DFT results

## orthorhombic AlSI (space group Pmn2₁)
BEEF-vdW results
calculated band gap: 1.66 eV

## rhombohedral VTi₃C₃N (space group R3m)
HSE06 hybrid DFT results
calculated band gap: 0.00 eV

## Mg3LaY2Ir3 (space group Amm2), (010) surface, 18.8 Å film
HSE06 hybrid DFT results
calculated band gap: 0.00 eV

## monoclinic NaAlAsO₄F (010) (space group C2/c), slab thickness = 8.5 Å
N12-SX results
calculated band gap: 1.68 eV

## monoclinic ZrTa₅Ru₆ (001) (space group P2/m), slab thickness = 20.4 Å
HISS results
calculated band gap: 0.00 eV

## tetragonal Hf₄NbZn₅ (space group P4/mmm)
r²SCAN+SOC results
calculated band gap: 0.00 eV

## full-Heusler Ba₂AuSb
DFT-LDA results
calculated band gap: 0.54 eV

## Ti2NbIn (space group Fm-3m), (110) surface, 6.9 Å film
HSE06 hybrid DFT results
calculated band gap: 0.00 eV

## tetragonal Ti₃Ni₂Zn (space group P4/mmm)
r2SCAN meta-GGA results
calculated band gap: 0.00 eV

## orthorhombic Ba₃Au₄ (space group Immm)
HISS results
calculated band gap: 0.00 eV

## orthorhombic TaIrCu₂Ni₂ (space group Imm2)
HSE06 hybrid DFT results
calculated band gap: 0.00 eV

## monoclinic Al₄AsPSb₂ (space group C2)
r2SCAN meta-GGA results
calculated band gap: 1.47 eV

## orthorhombic Ag₂TlAsS₄ (100) (space group I222), slab thickness = 10.0 Å
DFT-LDA results
remark: doubtful: this method may have relaxed the cell to another structure than the given one
calculated band gap: 0.78 eV

## hexagonal FrMnBr₃ (space group P6₃/mmc)
HSE06 hybrid DFT results
remark: not the ground state
calculated band gap: 3.93 eV

## rhombohedral Pt₇Ag₆ (space group R3̄m)
r²SCAN+SOC results
calculated band gap: 0.00 eV

## Zr6Al2P (space group P-62m), (10-10) surface, 13.0 Å film
r2SCAN meta-GGA results
calculated band gap: 0.00 eV